CdZn2S3 (space group P3m1); PET-OMAD-S (machine-learned potential); average lattice thermal conductivity at 300 K 11.12 W m⁻¹ K⁻¹; basal-plane (⊥ c) lattice thermal conductivity at T = 300 K 11.68 W m⁻¹ K⁻¹; lattice contribution to the c-axis thermal conductivity at 300 K 10.01 W m⁻¹ K⁻¹; directionally averaged lattice thermal conductivity at 300 K without isotope scattering 11.75 W m⁻¹ K⁻¹
CdInSbSe (space group R3m); DFT-r2SCAN (remark: doubtful: two programs disagree under PBEsol); average lattice thermal conductivity at 300 K 5.956 W m⁻¹ K⁻¹; basal-plane (⊥ c) lattice thermal conductivity at T = 300 K 5.753 W m⁻¹ K⁻¹; lattice contribution to the c-axis thermal conductivity at 300 K 6.362 W m⁻¹ K⁻¹; directionally averaged lattice thermal conductivity at 300 K without isotope scattering 6.015 W m⁻¹ K⁻¹
TiSi₃C₄ (space group P-4m2), at 8 GPa; PET-OMat-S (machine-learned potential); average lattice thermal conductivity at 300 K 117.4 W m⁻¹ K⁻¹; basal-plane (⊥ c) lattice thermal conductivity at T = 300 K 148.2 W m⁻¹ K⁻¹; lattice contribution to the c-axis thermal conductivity at 300 K 55.91 W m⁻¹ K⁻¹; directionally averaged lattice thermal conductivity at 300 K without isotope scattering 131.5 W m⁻¹ K⁻¹
tantalum(V) oxide (Ta₂O₅) (space group Cmmm), ε_biax = +1% in the (001) plane; DFT-PBEsol (remark: doubtful); average lattice thermal conductivity at 300 K 12.88 W m⁻¹ K⁻¹; directionally averaged lattice thermal conductivity at 300 K without isotope scattering 12.88 W m⁻¹ K⁻¹ [experiment: Ta2O5 (phase not stated): thermal conductivity = 0.2 W/(m K) (thin film coating, photothermal displacement)]
CdHgZn₆S₈ (space group P3m1); DFT-r2SCAN (remark: doubtful); average lattice thermal conductivity at 300 K 3.553 W m⁻¹ K⁻¹; lattice contribution to the c-axis thermal conductivity at 300 K 1.485 W m⁻¹ K⁻¹; directionally averaged lattice thermal conductivity at 300 K without isotope scattering 3.690 W m⁻¹ K⁻¹
GaInAsSb (space group Pmm2); PET-OMAD-S (machine-learned potential) (remark: metallic, and in good metals electrons carry most of the heat; the lattice part leaves out scattering by electrons, so may be too high); average lattice thermal conductivity at 300 K 11.60 W m⁻¹ K⁻¹; directionally averaged lattice thermal conductivity at 300 K without isotope scattering 11.67 W m⁻¹ K⁻¹
KZnP (space group P4/nmm); PET-OMat-S (machine-learned potential); average lattice thermal conductivity at 300 K 2.646 W m⁻¹ K⁻¹; basal-plane (⊥ c) lattice thermal conductivity at T = 300 K 3.338 W m⁻¹ K⁻¹; lattice contribution to the c-axis thermal conductivity at 300 K 1.260 W m⁻¹ K⁻¹; directionally averaged lattice thermal conductivity at 300 K without isotope scattering 2.669 W m⁻¹ K⁻¹
aluminium nitride (AlN) (space group Fm-3m); DFT-PBEsol; average lattice thermal conductivity at 300 K 76.43 W m⁻¹ K⁻¹; directionally averaged lattice thermal conductivity at 300 K without isotope scattering 76.50 W m⁻¹ K⁻¹ [experiment: AlN (wurtzite, P63mc): thermal conductivity = 2.85 W/(cm K), or 285 W/(m K) (300 K, highest measured value)]
ScInAlN₃ (space group P3m1), -1.5% uniaxial deformation along [1-100]; PET-MAD-S 1.6 (machine-learned potential); average lattice thermal conductivity at 300 K 9.624 W m⁻¹ K⁻¹; basal-plane (⊥ c) lattice thermal conductivity at T = 300 K 9.720 W m⁻¹ K⁻¹; lattice contribution to the c-axis thermal conductivity at 300 K 9.430 W m⁻¹ K⁻¹; directionally averaged lattice thermal conductivity at 300 K without isotope scattering 9.631 W m⁻¹ K⁻¹
ScGa₂Cu₃O₆ (space group C2/m); DFT-r2SCAN; average lattice thermal conductivity at 300 K 19.68 W m⁻¹ K⁻¹; directionally averaged lattice thermal conductivity at 300 K without isotope scattering 19.92 W m⁻¹ K⁻¹
gray tin (elemental tin), ε_biax = +1.5% in the (001) plane; DFT-r2SCAN; average lattice thermal conductivity at 300 K 21.93 W m⁻¹ K⁻¹; basal-plane (⊥ c) lattice thermal conductivity at T = 300 K 22.76 W m⁻¹ K⁻¹; lattice contribution to the c-axis thermal conductivity at 300 K 20.27 W m⁻¹ K⁻¹; directionally averaged lattice thermal conductivity at 300 K without isotope scattering 23.17 W m⁻¹ K⁻¹ [experiment: unstrained Sn (I41/amd): thermal conductivity = 0.516 W/(cm K) (along c, 298.2 K); unstrained Sn (white, I41/amd): thermal conductivity = 65.7 W/(m K) (293 K); unstrained Sn (β (white tin), I41/amd): thermal conductivity = 75.9 W/(m K) (single crystal, in the basal plane, 273.2 K)]
Al5P3As2 (space group R3m), -2.4% biaxial strain in the (0001) plane; PET-OMat-S (machine-learned potential); average lattice thermal conductivity at 300 K 42.72 W m⁻¹ K⁻¹; basal-plane (⊥ c) lattice thermal conductivity at T = 300 K 49.53 W m⁻¹ K⁻¹; directionally averaged lattice thermal conductivity at 300 K without isotope scattering 42.72 W m⁻¹ K⁻¹
magnesium aluminium oxide spinel, -1.5% uniaxial deformation along [111]; PET-OMat-S (machine-learned potential); average lattice thermal conductivity at 300 K 31.17 W m⁻¹ K⁻¹; basal-plane (⊥ c) lattice thermal conductivity at T = 300 K 30.71 W m⁻¹ K⁻¹; lattice contribution to the c-axis thermal conductivity at 300 K 32.09 W m⁻¹ K⁻¹; directionally averaged lattice thermal conductivity at 300 K without isotope scattering 31.57 W m⁻¹ K⁻¹ [experiment: unstrained MgAl2O4 (spinel, Fd-3m): thermal conductivity = 15.1 W/(m K) (ceramic), thermal conductivity = 14.6 W/(m K) (300 K)]
AgAlSnSe4 (space group I-4); PET-OMat-S+D3(BJ) (machine-learned potential); average lattice thermal conductivity at 300 K 1.864 W m⁻¹ K⁻¹; basal-plane (⊥ c) lattice thermal conductivity at T = 300 K 1.784 W m⁻¹ K⁻¹; lattice contribution to the c-axis thermal conductivity at 300 K 2.024 W m⁻¹ K⁻¹; directionally averaged lattice thermal conductivity at 300 K without isotope scattering 1.881 W m⁻¹ K⁻¹
MgZnO₂ (space group P-3m1); DFT-r2SCAN; average lattice thermal conductivity at 300 K 7.217 W m⁻¹ K⁻¹; basal-plane (⊥ c) lattice thermal conductivity at T = 300 K 8.637 W m⁻¹ K⁻¹; lattice contribution to the c-axis thermal conductivity at 300 K 4.377 W m⁻¹ K⁻¹; directionally averaged lattice thermal conductivity at 300 K without isotope scattering 7.381 W m⁻¹ K⁻¹
HgZnSSe (space group R3m); DFT-r2SCAN; average lattice thermal conductivity at 300 K 2.134 W m⁻¹ K⁻¹; basal-plane (⊥ c) lattice thermal conductivity at T = 300 K 2.544 W m⁻¹ K⁻¹; lattice contribution to the c-axis thermal conductivity at 300 K 1.314 W m⁻¹ K⁻¹; directionally averaged lattice thermal conductivity at 300 K without isotope scattering 2.161 W m⁻¹ K⁻¹